Simulation summary

| formula | case | functional | mean bond length from Zn to the ligand's amide N [Å] | d_avg(Zn–OH₂) [Å] | number of hydrogen bonds donated to outer-sphere water molecules | n_HB accepted from outer-shell waters |
|---|---|---|---|---|---|---|
| monocation [Zn(C₄H₄NO₂)(H₂O)₅]⁺ in water solution | octahedral, singlet, ligand bound by 1 amide N; ligand, in any protonation state: succinimidate | B3LYP-D4/C-PCM with 12 explicit outer waters | 2.127 | 2.168 | 8 | 7 |